{"formula": "low-cristobalite SiO2(101) (single-silanol coverage: 4.9 nm⁻²)", "case": "band of the Si-O stretch of O bonded to Hf and Si (mixed with the Hf-O stretch of O bonded to Hf and Si; one mode per cell) at the reacting site before the step O-Hf(C5H5)(NMe2)2* → O-HfH(C5H5)(NMe2)* + MeN=CH2 (earlier: HfCp(NMe2)3 binds at O-H and loses NMe2 as HNMe2), lateral cell size 1.6 nm²", "xc": "r²SCAN+rVV10", "remark": "not checked against measurements", "infrared intensity per cell for polarization perpendicular to the surface [km/mol]": 340}
{"formula": "bare Mo(110)", "case": "band of the antisymmetric Si-C stretch of CH3 bonded to Mo and Si (one mode per cell) at the reacting site before the step Cl* + SiMe3* → SiMe3Cl (earlier: SiMe3Cl dissociates at its bond to Cl), 1.1 nm² cell", "xc": "rev-vdW-DF2", "remark": "not checked against measurements", "infrared intensity per cell for polarization perpendicular to the surface [km/mol]": 0.0}
{"formula": "bare ruthenium (0001) substrate", "case": "band of the symmetric W-F stretch of F bonded to W (one mode per cell) at the reacting site before the step WF4* → WF3* + F* (earlier: WF6 dissociates at its bond to F, then the fragment gives F to the face), lateral cell size 1.0 nm²", "xc": "rev-vdW-DF2", "remark": "not checked against measurements", "infrared intensity per cell for polarization perpendicular to the surface [km/mol]": 56}
{"formula": "clean Si(111)-2×2 with adatoms", "case": "band of the rock of GeH3 bonded to Si (mixed with the motion of the slab's own bonds; 4 modes per cell) at the reacting site after the step Ge2H6(g) → GeH3* + GeH3* (at an adatom and the nearest rest atom (bare Si and bare Si)), 1.5 nm² cell", "xc": "r²SCAN+rVV10", "remark": "not checked against measurements; the product may have lower forms", "infrared intensity per cell for polarization perpendicular to the surface [km/mol]": 0.0}
{"formula": "β-Si3N4(0001) (NH2: 6.0 nm⁻², NH: 6.0 nm⁻²)", "case": "band of the C-C stretch of CH3 bonded to C (mixed with the N-C stretch of CH2 bonded to C and N; Si-N stretch of NH bonded to Hf and Si; the lower in wavenumber of 2 such; 2 modes per cell) at the reacting site after the step N-H* + Hf(NEtMe)4 → N-Hf(NEtMe)3* + HNEtMe, lateral cell size 1.5 nm²", "xc": "rev-vdW-DF2", "remark": "not checked against measurements; the product may have lower forms", "infrared intensity per cell for polarization perpendicular to the surface [km/mol]": 74}